According to GAM, the (010) surface plane of C$_5$Ta$_4$Ti [Immm] (8.8 Å thick film) (remark: doubtful: it includes the strain energy of another functional's geometry) has a surface energy of 1.19 J/m².
According to HSEsol, the (11-20) surface plane of Br$_6$HgRbSc [P312] (3.5 Å thick film) (remark: doubtful: it includes the strain energy of another functional's geometry) has a surface energy of 0.11 J/m².
According to AM05, the (110) surface plane of AgCu$_5$ [Amm2] (6.7 Å thick film) (remark: doubtful: it includes the strain energy of another functional's geometry) has a surface energy of 1.87 J/m².
According to DFT-HSE06, the (10-10) surface plane of BiKSr [P6$_3$/mmc] (20.4 Å thick film) (remark: doubtful: it includes the strain energy of another functional's geometry) has a surface energy of 0.81 J/m².
At the DFT-PBEsol level, the (10-10) surface plane of CMo$_2$Pt [P-3m1] (5.0 Å thick film) shows a surface energy of 2.45 J/m².
At the DFT (LDA) level, the (010) surface plane of InIr [C2/m] (8.9 Å thick film) (remark: doubtful: it includes the strain energy of another functional's geometry) shows a surface energy of 1.67 J/m².
According to DFT-r2SCAN, the (100) surface plane of Cu$_2$Sc$_2$Sn [P4/mbm] (7.1 Å thick film) has a surface energy of 1.48 J/m².
According to DFT-PBEsol, the (11-20) surface of MgVN2 [R-3m] (8.7 Å film) has a surface energy of 2.11 J/m².
At the DFT-HSE06 level, the (010) surface plane of HfPtSi [P2$_1$/m] (7.8 Å thick film) (remark: doubtful: it includes the strain energy of another functional's geometry) shows a surface energy of 2.46 J/m².
According to DFT-PBEsol, the (10-10) surface plane of FePt$_2$ [P-62m] (6.4 Å thick film) has a surface energy of 2.06 J/m².
According to DFT-PBEsol, the (110) surface plane of OZnZr$_3$ [Cmcm] (12.9 Å thick film) has a surface energy of 1.98 J/m².
At the DFT-HSE06 level, the (100) surface of LaRuFeP2 [I-4m2] (3.9 Å film) (remark: doubtful: it includes the strain energy of another functional's geometry) shows a surface energy of 1.19 J/m².
According to DFT-HSE06, the (110) surface plane of InZn$_3$ [Cmcm] (9.7 Å thick film) (remark: doubtful: it includes the strain energy of another functional's geometry) has a surface energy of 0.59 J/m².
At the rMS-RPBEl level, the (100) surface of Ti2Pt2Pd [P4/mbm] (7.3 Å film) (remark: doubtful: it includes the strain energy of another functional's geometry) shows a surface energy of 2.22 J/m².
At the DFT-r2SCAN level, the (100) surface plane of Br$_6$Li$_2$MnTl [P-1] (15.6 Å thick film) shows a surface energy of 0.14 J/m².
According to r²SCAN+rVV10, the (100) surface plane of Ge$_2$PbSr$_2$ [Cmmm] (4.0 Å thick film) has a surface energy of 0.90 J/m².